Computed values

crystal, symmetry, system, functional, remark, result, measured
Ti₃CoS₆ (titanium cobalt sulfide), No. 148, "(112̄0) face, 5.7 Å film", DFT (LDA), doubtful: it includes the strain energy of another functional's geometry, specific surface energy 1.03 J/m^2, -
Na₂LiRhH₆ (sodium lithium rhodium hydride), No. 225, -, MACE-MPA-0 (machine-learned potential), -, volume per atom 9.7 A^3/atom, -
CoI₃ (cobalt iodide), No. 12, "neutral H interstitial defect, 32-atom cell", DFT-r2SCAN, -, total spin moment per cell 1 μB; highest spin moment of any atom 0.904 μB, -
Mg-Pd compound MgPd₈, No. 139, "(100) face, 16.5 Å film", r2SCAN+SOC, -, DOS within ~0.2 eV of E_F 1.246 states/eV per atom, -
V-Mn-Ir compound V₃MnIr₄, No. 65, "Ag-for-Ir substitution (site 2 of 2), 1 in 16", DFT-PBEsol, doubtful, DOS within ~0.4 eV of E_F 0.918 states/eV per atom; degree of spin polarisation around E_F 0.48 %; total spin moment per cell 2.035 μB; highest spin moment of any atom 1.949 μB, -
Cu₃VS₃Se, No. 160, "Br-for-S substitution, 1 in 12", r2SCANh, -, calculated max. energy gap near E_F 1.317 eV; calculated energy of the lowest unoccupied state relative to the highest occupied state 1.317 eV; total spin moment per cell 1 μB; highest spin moment of any atom 1.046 μB, -
SiGeC₂, No. 31, -, DFT-PBEsol, -, electron effective mass m* 0.37 m_e, -
Pt₆CuSb (platinum copper antimonide), No. 123, "Zn-for-Pt substitution (next to 4 Cu and 8 Pt), 1 in 24", SOGGA, -, DOS within ~0.4 eV of E_F 0.708 states/eV per atom, -
TaNbMo₄P₆ (tantalum niobium molybdenum phosphide), No. 187, "neutral antisite Mo on the Nb sublattice, 48-atom cell, from the pure elements", SevenNet-l3i5 (machine-learned potential), -, defect formation enthalpy ΔH_f 0.97 eV, -
Ba-Rh-Au-Zn compound Ba₄Rh₂AuZn, No. 187, "neutral Zn vacancy, 32-atom cell", BEEF-vdW, -, DOS within ~0.4 eV of E_F 0.753 states/eV per atom, -
La-Pt-In compound La₂Pt₂In, No. 127, "(100) face, 3.9 Å film", DFT-HSE06, doubtful, E_vac − E_F 2.24 eV, -
Cd4SSe2Te, R3m, "neutral Cd vacancy (next to 3 S and 1 Se), 32-atom cell, from the pure elements", SevenNet-0 (machine-learned potential), -, defect formation enthalpy ΔH_f 2.57 eV, -
Cs₂Li₂CdHgSe₄, No. 21, -, DFT-HSE06, -, hole eff. mass (directional harmonic avg.) 0.638 m_e; excess enthalpy over a mechanical mixture of I4̄m2 CsLiHgSe₂ and I4̄m2 CsLiCdSe₂ 0.653 meV per atom, -
Sc₃Se₂S₂(110) surface, No. 12, 3.5 Å film, MACE-MPA-0 (machine-learned potential), -, specific surface energy 0.62 J/m^2, -
Co₅NiB₂ (cobalt nickel boride), No. 5, -, DFT-r2SCAN, -, average distance between Ni and its 2 nearest neighbours 2.066 Å; average distance between Co and its 2 nearest neighbours 2.113 Å, -
V-Mo-Ir compound VMoIr₆, No. 187, "neutral antisite vanadium on the Ir sublattice (site 2 of 2), 24-atom cell", DFT-r2SCAN, -, DOS within ~0.4 eV of E_F 0.610 states/eV per atom, -
Cs₂PbSnGeTe₄, No. 8, -, DFT-HSE06, -, crystallographic density D_x 5.514 g/cm^3; average nearest-neighbour interatomic distance 3.080 Å; unit-cell parameter a 18.72 Å; lattice constant b 4.393 Å; c lattice constant 9.640 Å; lattice angle β of the conventional cell 116.8 degrees, -
TiIrCoGe (titanium iridium cobalt germanide), No. 119, -, HISS, -, calculated energy of the lowest unoccupied state relative to the highest occupied state 0.000 eV, -
YCo₂Ge₂ (yttrium cobalt germanide), No. 129, "(100) face, 4.0 Å film", SG4, -, specific surface energy 1.70 J/m^2, -
Mg-Zr-Pd-Zn compound MgZrPdZn, No. 216, "(110) face, 9.2 Å film", WC, doubtful: it includes the strain energy of another functional's geometry, specific surface energy 1.76 J/m^2, -
Mo-Al compound MoAl₅, No. 167, "Cd-for-Mo substitution, 1 in 8", r2SCAN+SOC, -, ΔE_sub 3.59 eV, -
AgInSnTe₄ (silver indium tin telluride), No. 82, "Nb-for-Sn substitution, 1 in 5", DFT-PBEsol, -, ΔE_sub 0.86 eV, -
CoNi2, C2/c, -, MEAM (force field), -, compression modulus 199 GPa, -
Co-Zn compound Co₃Zn, No. 187, -, DFT-PBEsol, -, DOS within ~0.2 eV of E_F 0.970 states/eV per atom; mean Fermi speed 2.589 10⁵ m/s; degree of spin polarisation around E_F -49.91 %; highest spin moment of any atom 1.571 μB, -
CaYRh₄Ge₄ (calcium yttrium rhodium germanide), No. 123, "Sc-for-Y substitution, 1 in 4", r2SCAN+D3(BJ)-ATM, -, ΔE_sub 0.79 eV, -
IrP2, P21/c, -, CAM-B3LYP, -, calculated VBM–CBM gap 3.86 eV, "optical gap = 1.1 eV (arsenopyrite, single crystal, 295 K, contains 0.24 wt% Sn and 0.006 wt% Cu, optical absorption)"
Cd₃Se₂Te, No. 119, "neutral Se vacancy, 30-atom cell", DFT-HSE06, -, mean radial shift ⟨Δr⟩ of the defect's first neighbours (negative if inward) -0.284 Å; greatest distance moved by any host atom 0.690 Å, -
Y-Ru-Co compound Y₂RuCo, No. 225, "(110) face, 9.4 Å film", HSE12s, doubtful: it includes the strain energy of another functional's geometry, specific surface energy -0.05 J/m^2, -
InAlO₃ (indium aluminum oxide), -, "(100) slab, about 10 Å thick (on the ordered crystal's own axes), with Se for the outermost O", DFT-PBEsol, -, E_vac − E_CBM 4.70 eV, -
V₅P₃N, No. 193, "neutral vanadium vacancy (8-fold site), 36-atom cell", HSE12s, -, DOS within ~0.4 eV of E_F 0.565 states/eV per atom, -
Au-Ag-Cd-In compound Au₄Ag₃CdIn, No. 8, -, optB88-vdW, doubtful: it includes the strain energy of another functional's geometry, heat of formation -0.11 eV/atom, -
Cu3SbS4, Pmn21, "Al substituting for Cu (site 2 of 2), 1 in 12", DFT-r2SCAN, -, DOS within ~0.4 eV of E_F 0.335 states/eV per atom, -